Computed values

Within rigid-ion Morse (force field), MgCoO2 [R3m] (remark: not the ground state) is found to have an elastic constant C44 of 27.63 GPa, a VRH Poisson's ratio of 0.379, a longitudinal sound velocity vl (polycrystalline) of 6.386 km/s, an aggregate shear-wave velocity VS of 2.817 km/s and a Debye temperature derived from elastic moduli of 412.8 K.